Computed values

Calculations on Hf₅Zr₂C₇ [No. 139] with rev-vdW-DF2 (remark: doubtful: it includes the strain energy of another functional's geometry) yield an energy of formation of -1.10 eV/atom. With vdW-DF3-opt2, we obtain for Co₅GaAl₄ [No. 123] a density of states within about 0.2 eV of the Fermi level of 0.504 states/eV per atom. With PET-MAD-S 1.6 (machine-learned potential), we obtain for YWN₃ [No. 15] a volume of 15.1 Å³/atom. With MACE-MPA-0 (machine-learned potential), we obtain for Zr replacing Hf (ZrHf) (next to 9 Au and 1 Pd) in Hf₂PdAu₃ [No. 99] (1 in 8) a substitution energy of 0.00 eV. With HSE06 hybrid DFT, we obtain for Fe replacing Si (FeSi) (next to 8 Mo and 2 Si) in pentamolybdenum trisilicide [No. 15] (1 in 12) a substitution energy of 2.72 eV. With DFT (PBEsol), we obtain for Nb replacing Si (NbSi) in magnesium metasilicate post-perovskite [No. 63] (1 in 12) a net spin moment of the cell of 1 μB. With r2SCAN meta-GGA, we obtain for the (110) surface of Hf5ZrCo4 [P4/mmm] (6.7 Å film) (remark: doubtful) a spin polarisation near the Fermi level of -2.22 %. With DFT (PBEsol), we obtain for the Ge₃Te₄(010) surface [No. 12] (9.9 Å film) (remark: doubtful: the cells may differ in a second way, such as a distortion that only some of them made, so their differences needn't come from the stated change) a work function of 4.61 eV. Calculations on Sn replacing Se (SnSe) (site 4 of 4) in niobium(IV) selenide [No. 187] (1 in 24) with HSE06+D3(BJ) yield a density of states within about 0.4 eV of the Fermi level of 0.473 states/eV per atom. Calculations on Pb₄O₇Br [No. 1] (middle pair) with DFT (PBEsol) (remark: doubtful) yield an interaction energy of the pair (negative for attraction) of -0.044 eV. Calculations on Cd5S4Se [I-4] with SevenNet-0+D3(BJ) (machine-learned potential) yield a bulk modulus of 56 GPa. Calculations on CuAl₁₁ [No. 12] with r2SCAN meta-GGA yield a shortest distance between two atoms of 2.701 Å. Calculations on the D022 WNi₃(100) surface (3.5 Å film) with DFT (PBEsol) yield a density of states within about 0.2 eV of the Fermi level of 1.369 states/eV per atom. Calculations on ScNi₄Au [No. 216] with r2SCAN+rVV10 yield an energy of formation of -0.38 eV/atom. With r2SCAN meta-GGA, we obtain for Ga substituting for Cd (next to 4 Te) in Cd4SeTe3 [Amm2] (12.5% Ga) a lattice constant a of 4.564 Å, a lattice constant b of 9.111 Å, a lattice constant c of 12.89 Å, a mean distance from the doped site to its 4 nearest neighbours of 2.744 Å and a change in volume per atom of -0.351 %. Calculations on HfCo₂BSi [No. 107] with DFT (PBEsol) (remark: doubtful: it relaxed to a cell whose proportions differ from the given one's by over 8%) yield a volume of 11.4 Å³/atom. Calculations on the (11-20) surface of LiSnBr3 [R3c] (10.8 Å film) with DFT (PBEsol) yield an electron affinity of 3.76 eV. With r2SCAN+rVV10, we obtain for the Fe₇Co₂(0001) surface [No. 164] (14.6 Å film) a net moment of 2.52 μB/atom. Calculations on the Cu₃SbTe₄(110) surface [No. 31] (11.1 Å film) with r2SCAN+D3(BJ)-ATM yield a surface energy of 0.40 J/m2. With HSE06 hybrid DFT, we obtain for As substituting for Sb in LaAuSb [P63/mmc] (1 in 12) a substitution energy of 0.03 eV. With EAM (force field), we obtain for the (11-20) surface of NiAgCu5 [R3m] (3.9 Å film) a surface energy of 1.60 J/m2. With r2SCAN meta-GGA, we obtain for Pt replacing Ir (PtIr) in TiFeIrIn [No. 216] (1 in 8) (remark: doubtful: the cell isn't fully relaxed) a density of states within about 0.4 eV of the Fermi level of 0.769 states/eV per atom, a spin polarisation near the Fermi level of -28.72 %, a net spin moment of the cell of 13.71 μB and a largest spin moment on one atom of 2.524 μB. With MACE-MPA-0 (machine-learned potential), we obtain for a neutral Al-on-In antisite in Zr2InAl [P4/mmm] (32-atom cell, from the pure elements) a defect formation energy of -0.08 eV. Calculations on Ga replacing Al (GaAl) in Ti₆Al₂N [No. 164] (1 in 6) with HSE06 hybrid DFT (remark: doubtful: the cells may differ in a second way, such as a distortion that only some of them made, so their differences needn't come from the stated change) yield a density of states within about 0.4 eV of the Fermi level of 0.584 states/eV per atom.